Simulation summary

According to r²SCAN, ZrTi2O6 (space group P1) has a maximum electromechanical coupling coefficient k_t² of 0.4 %, a maximum longitudinal piezoelectric strain coefficient of 3.9 pC/N, a maximum longitudinal piezoelectric constant e33 of 0.74 C/m2, a largest thin-film transverse piezoelectric coefficient e31,f of 0.59 C/m2, a largest g33 over all crystal orientations of 10.6 mV m/N and a (e31,f²/ε)_max of 0.7 GPa. At the r²SCAN level, Na2HgSiO4 (space group I-42m, no. 121) shows a maximum electromechanical coupling coefficient k_t² of 3.0 %, a maximum longitudinal piezoelectric strain coefficient of 9.6 pC/N, a maximum longitudinal piezoelectric constant e33 of 0.57 C/m2, a largest thin-film transverse piezoelectric coefficient e31,f of 0.74 C/m2, a largest g33 over all crystal orientations of 112.3 mV m/N and a (e31,f²/ε)_max of 7.0 GPa. At the r²SCAN level, Cd3Se2S (space group Cmc2_1, no. 36) shows a maximum electromechanical coupling coefficient k_t² of 1.4 %, a maximum longitudinal piezoelectric strain coefficient of 7.5 pC/N, a maximum longitudinal piezoelectric constant e33 of 0.33 C/m2, a largest thin-film transverse piezoelectric coefficient e31,f of 0.34 C/m2, a largest g33 over all crystal orientations of 81.6 mV m/N and a (e31,f²/ε)_max of 1.3 GPa. According to r2SCAN+rVV10, Cs2TeS2 (space group Cmc2_1, no. 36) has a maximum electromechanical coupling coefficient k_t² of 6.8 %, a maximum longitudinal piezoelectric strain coefficient of 14.7 pC/N, a maximum longitudinal piezoelectric constant e33 of 0.41 C/m2, a largest thin-film transverse piezoelectric coefficient e31,f of 0.17 C/m2, a largest g33 over all crystal orientations of 177.8 mV m/N and a (e31,f²/ε)_max of 0.4 GPa. At the r²SCAN level, wurtz-stannite AgCd2GaS4 shows a maximum electromechanical coupling coefficient k_t² of 1.7 %, a maximum longitudinal piezoelectric strain coefficient of 7.5 pC/N, a maximum longitudinal piezoelectric constant e33 of 0.38 C/m2, a largest thin-film transverse piezoelectric coefficient e31,f of 0.43 C/m2, a largest g33 over all crystal orientations of 86.2 mV m/N and a (e31,f²/ε)_max of 2.2 GPa. According to a symmetry test for piezoelectricity, Mg3FeO4 (space group C2/m, no. 12) has a maximum electromechanical coupling coefficient k_t² of 0.0 %, a maximum longitudinal piezoelectric strain coefficient of 0.0 pC/N, an unsigned longitudinal piezoelectric modulus d in the c direction of 0.0 pC/N, a maximum longitudinal piezoelectric constant e33 of 0.00 C/m2, a largest thin-film transverse piezoelectric coefficient e31,f of 0.00 C/m2 and a largest g33 over all crystal orientations of 0.0 mV m/N. At the r²SCAN level, Mg2CdS3 (space group Cmc2_1, no. 36) shows a maximum electromechanical coupling coefficient k_t² of 4.3 %, a maximum longitudinal piezoelectric strain coefficient of 10.5 pC/N, a maximum longitudinal piezoelectric constant e33 of 0.52 C/m2, a largest thin-film transverse piezoelectric coefficient e31,f of 0.49 C/m2, a largest g33 over all crystal orientations of 141.1 mV m/N and a (e31,f²/ε)_max of 3.5 GPa. According to r²SCAN, Mg2GaSbO6 (space group R3) has a maximum electromechanical coupling coefficient k_t² of 0.2 %, a maximum longitudinal piezoelectric strain coefficient of 1.3 pC/N, a maximum longitudinal piezoelectric constant e33 of 0.25 C/m2, a largest thin-film transverse piezoelectric coefficient e31,f of 0.20 C/m2, a largest g33 over all crystal orientations of 14.9 mV m/N and a (e31,f²/ε)_max of 0.4 GPa. At the r2SCAN, with HSE06's ε∞ level, Gd3AlO6 (space group Cmc2_1, no. 36) shows a maximum electromechanical coupling coefficient k_t² of 0.2 %, a largest g33 over all crystal orientations of 18.0 mV m/N, a (e31,f²/ε)_max of 1.5 GPa and a maximum thickness-shear mode (TSM) coupling k² of 1.3 %. According to r²SCAN, La(IO3)3 (space group Cc) has a maximum electromechanical coupling coefficient k_t² of 7.3 %, a maximum longitudinal piezoelectric strain coefficient of 13.4 pC/N, a maximum longitudinal piezoelectric constant e33 of 0.75 C/m2, a largest thin-film transverse piezoelectric coefficient e31,f of 0.39 C/m2, a largest g33 over all crystal orientations of 119.9 mV m/N and a (e31,f²/ε)_max of 1.3 GPa. At the r2SCAN+U, with HSE06's ε∞ level, LiNbO3-type FeScO3 (space group R3c) shows a maximum electromechanical coupling coefficient k_t² of 3.7 %, a largest g33 over all crystal orientations of 28.1 mV m/N, a (e31,f²/ε)_max of 0.3 GPa and a maximum thickness-shear mode (TSM) coupling k² of 1.4 %. At the r2SCAN, with HSE06's ε∞ level, NiMnO2(OH) (space group Cmc21) shows a maximum electromechanical coupling coefficient k_t² of 0.9 %, a largest g33 over all crystal orientations of 36.0 mV m/N, a (e31,f²/ε)_max of 2.0 GPa and a maximum thickness-shear mode (TSM) coupling k² of 1.2 %. At the r2SCAN+rVV10 level, sulvanite Cu3NbTe4 shows a maximum electromechanical coupling coefficient k_t² of 0.2 %, a maximum longitudinal piezoelectric strain coefficient of 2.3 pC/N, a maximum longitudinal piezoelectric constant e33 of 0.11 C/m2, a largest thin-film transverse piezoelectric coefficient e31,f of 0.10 C/m2, a largest g33 over all crystal orientations of 26.2 mV m/N and a (e31,f²/ε)_max of 0.1 GPa.